Compound; Space group; System; Method; Remark; Result
trigonal NiGeIrO₆; P312; -; r2SCAN+U; the magnetic order is undecided; "highest magnetic moment on any atom 1.70 Bohr magnetons; μ0M 0.00 T"
triclinic MgSO₃·5H₂O; P1; -; HSE06 hybrid DFT; -; calculated band-gap energy 6.37 eV
hexagonal tantalum manganese iron germanide TaMnFe₃Ge; P6₃mc; -; r2SCAN with spin-orbit coupling, self-consistent; -; "self-consistent r2SCAN magnetocrystalline anisotropy constant K -1.20 MJ/m³; magnetocrystalline anisotropy energy (MAE) per magnetic atom from self-consistent r²SCAN calculations -0.146 meV"
Sc2Si2N4Se; P21/c; -; r2SCAN+rVV10; -; formation energy -1.54 eV per atom
triclinic zirconium tantalum germanide ZrTa₂Ge₃; P-1; spin-restricted; r2SCAN meta-GGA; -; V/N 17.6 Å^3/atom
FrDy2AlO5; Pnma; -; r2SCAN meta-GGA; -; "calculated density 7.48 g/cm3; decomposition energy ΔEd (compound minus competing phases) 169 meV/atom"
NaTcO(AsO4); Pna21; -; HSE06 hybrid DFT; -; calculated minimum vertical gap between the valence and conduction bands 2.97 eV
hexagonal lanthanum boride La₇B; P6₃/mmc; -; r2SCAN meta-GGA; the magnetic order is undecided; "highest magnetic moment on any atom 0.30 Bohr magnetons; μ0M 0.05 T; magnitude of the spin polarisation of the Fermi-level density of states 33 %; energetic preference for ferromagnetism over the lowest-lying alternative ordering 1 meV per magnetic atom"